Q: What does PBEsol ΔSCF on r²SCAN+rVV10 geometries give for a surface Ni atom (bonded to 5 Si, and to 2 C of the adsorbate; 0.2 Å above the adsorbate-free surface's top heavy atom) beside reacted MgCp2 (split into C5H5Mg (on Ni) and C5H5 (on Ni and Si)) on pristine (010) facet of Pnma NiSi (smallest lattice constant b) (surface coverage 0.89 nm⁻²) (remark: its lab check passed, but had no case like this; the thin slab distorts; the surface is metastable, as it has a lower form; its calibration, in a metal, may not carry over; other products may be lower)?
A: The binding energy Eb of the nickel 2p3/2 level with respect to the Fermi energy after calibration to one experimental line is 852.82 eV.

Task: estimate the RPBE ΔSCF on r²SCAN+rVV10 geometries result for a surface Ni atom (bonded to 6 Al and 4 Ni, and to 2 Si of the adsorbate; 0.1 Å above the adsorbate-free surface's top heavy atom) beside intact adsorbed Si2H6 on bare NiAl(110) (coverage 1.08 per nm²) (remark: its lab check passed, but had no case like this; partly dissociated, with a bond stretched by over 18%).
Answer: binding energy Eb of the nickel 2p3/2 level with respect to the Fermi energy after calibration to one experimental line 853.45 eV and Ni 2p3/2 chemical shift referenced to the substrate's own Ni 2p3/2 line 0.57 eV